Simulation summary

Crystal, Symmetry, Case, Functional, Remark, Result
monoclinic hafnium(IV) oxide, P2₁/c, Y substituting for Hf paired with Mg substituting for Hf (YHf–MgHf), r²SCAN, the host may rearrange around Mg_Hf–Y_Hf(+1), (1+/0) level relative to the valence band maximum -0.01 eV
kesterite SnBeCu₂Se₄, -, Li substituting for Be (LiBe), r²SCAN with HSE06 band edges, -, (0/1−) level relative to the valence band maximum 0.09 eV; (0/1−) level's depth below the conduction band minimum 1.11 eV
Sr3GaN3, P63/m, "neutral Sr vacancy, Sr-rich", r²SCAN, -, net moment change 0.0 μB
half-Heusler IrHfSb(331) surface, -, "top layer Sb, then Ir", r²SCAN, -, workfunction 4.40 eV
Cr5Al2C3, R-3m, "(01-12) surface, ending in Al over Cr, Cr, C and CrC", r²SCAN, -, sphere-integrated magnetic moment of the topmost chromium atoms 1.99 μB
β-aluminium trifluoride, -, F self-interstitial (Fᵢ), r²SCAN with HSE06 band edges, -, full width at half maximum of the emission band at 300 K for hole capture at charge -1 0.73 eV
h-boron nitride, -, vacancy on the B sublattice (VB), r²SCAN+rVV10 with HSE06 band edges, -, (2+/1+) level relative to the valence band maximum 0.12 eV; (2+/1+) level's depth below the conduction band minimum 5.40 eV; (1+/0) level relative to the valence band maximum 1.23 eV; (1+/0) level's depth below the conduction band minimum 4.29 eV; (0/1−) level relative to the valence band maximum 1.58 eV; (0/1−) level's depth below the conduction band minimum 3.94 eV
AlIrTiMg(110) surface, F4̄3m, "top layer AlIrTiMg, then AlIrTiMg, from the bulk band edges", r²SCAN, -, electron affinity 3.13 eV
β-trisilicon tetranitride, P6₃/m, O substituting for N paired with Mg substituting for Si (ON–MgSi), PBE0, the host may rearrange around Mg_Si–O_N(-3); the host may rearrange around O_N(-1), pair binding energy (positive = bound) for Mg_Si (q = -2) + O_N (q = -1) -> (Mg_Si-O_N) (q = -3) -0.51 eV
Hg₂MgS₃, Imm2, Li substituting for Mg (LiMg), DD-RSH-CAM, -, (1+/1−) level relative to the valence band maximum 0.76 eV; (1+/1−) level's depth below the conduction band minimum 1.20 eV
AgSiF₅(110) surface, C2/c, "top layer 2 F, then Si, from the bulk band edges", r²SCAN, -, ionization potential 7.72 eV
Ge₂Te₂S(150) surface, Cmc2₁, "top layer Ge₂TeS, then 2 Te", r²SCAN+rVV10, -, γ_surf 0.28 J/m^2
ZnIn2SeS3, P2/m, -, r²SCAN+rVV10, -, overall nucleus-to-nucleus thickness of the 2D sheet 9.56 Å; layer-to-layer distance in the crystal 12.55 Å; minimum interlayer atom–atom distance 3.77 Å
chalcopyrite silver thioaluminate, -, vacancy on the Al sublattice (VAl), HSE, -, (2+/1+) level relative to the valence band maximum 0.20 eV; (2+/1+) level's depth below the conduction band minimum 2.96 eV; (1+/0) level relative to the valence band maximum 1.10 eV; (1+/0) level's depth below the conduction band minimum 2.05 eV; (0/2−) level relative to the valence band maximum 1.51 eV; (0/2−) level's depth below the conduction band minimum 1.65 eV
ordered Ge₀.₂₅Si₀.₇₅(101) surface, P4̄m2, "top layer GeSi, then 2 Si, from the bulk band edges", HSE, -, ionization potential 5.37 eV
Y₃NaSiS₇(101̄0) surface, P6₃, "top layer half a layer of Na, then S", r²SCAN, -, outward relaxation of surface Na atoms relative to the slab center 0.30 Å
Ga₂Y₄O₉, P2₁/c, "Mg substituting for Y (MgY), 4e Wyckoff site, (x, y, z) = (0.27, 0.1, 0.8)", r²SCAN with HSE06 band edges, -, zero-phonon line for electron capture in charge state 0 4.01 eV; structural relaxation energy after a defect of charge 0 captures an electron 1.39 eV; average phonon energy for electron capture in charge state 0 49 meV; lower limit of the Huang-Rhys parameter for electron capture at q = 0 28.6; classical ΔEb for nonradiative electron capture at charge 0 1.23 eV; emission peak energy for radiative electron capture in charge state 0 2.61 eV
CuAl2-type dichromium boride, -, sulfur dissolved at low concentration, r²SCAN, it replaces B; with a chemical potential of -0.85 eV for the replaced atom, solution enthalpy referenced to the pure solute element 0.48 eV
silver tetrachloroaurate(112) surface, C2/c, "top layer Cl, then Cl", r²SCAN+rVV10, -, γ_surf 0.26 J/m^2
BiPr₂O₂(103) surface, I4/mmm, "top layer O, then Pr₂Bi", r²SCAN, -, isotropic surface stress f (tensile positive) 1.5 N/m
NdK₂P₂S₇(103̄) surface, P2₁/c, "top layer half a layer of S, then half a layer of K₄S₈, half a layer of S and P, from the bulk band edges", HSE, 4f levels left out, electron affinity 2.84 eV
Zr₆O₁₁(010) surface, Pmm2, "top layer Zr₃O₅, then Zr₃O₆, from the bulk band edges", HSE, -, ionization potential 3.23 eV
cadmium(II) telluride, -, F substituting for Te (FTe), r²SCAN, -, metastable (0/1−) level relative to the valence band maximum 0.67 eV
ThCr2Si2-type BaCo2As2, I4/mmm, -, r²SCAN, -, shortest Co–As distance 2.32 Å; shortest Ba–As distance 3.40 Å